Task: estimate the transition-state theory on ωB97M-V//r2SCAN+rVV10 result for the reaction O-H* + HfCpCl3 → O-Hf(C5H5)Cl2* + HCl (HfCpCl3 = trichloro(cyclopentadienyl)hafnium) at a full inhibitor layer of aniline (bound by aniline + OH* → C6H6N* + H2O; 4.2 per nm²) on amorphous HfO2 film surface with an areal OH density of 6.7/nm² (1.19 nm² cell, gas at 10 Pa) (remark: not checked against measurements; a higher saddle may lie on the way; from a constrained structure, not a true saddle; one patch of a glass that a learned potential made; the products lie above the transition state; with estimated vibrations).
Answer: base-10 logarithm of the unimolecular rate constant from the adsorbed state in s⁻¹ at 250 °C -10.9

Q: What does transition-state theory on ωB97M-V//r2SCAN+rVV10 give for the reaction Ru(dmbd)(CO)3 → Ru(dmbd)(CO)2* + CO (Ru(dmbd)(CO)3 = tricarbonyl(2,3-dimethylbutadiene)ruthenium) on 4H-SiC(0001) surface with each outermost Si atom capped by a single H (0.98 nm² cell, gas at 10 Pa) (remark: r2SCAN+rVV10 missed its lab check on sticking probabilities; on the hexagonally stacked one of this polytype's two terraces)?
A: The log10 of the net turnover frequency in s⁻¹ at 150 °C, neglecting competing reactions is -12.7, the log10 of the net turnover frequency in s⁻¹ at 250 °C, neglecting competing reactions is -10.3, the log10 of the net turnover frequency in s⁻¹ at 350 °C, neglecting competing reactions is -8.6 and the log10 of the net turnover frequency in s⁻¹ at 450 °C, neglecting competing reactions is -7.4.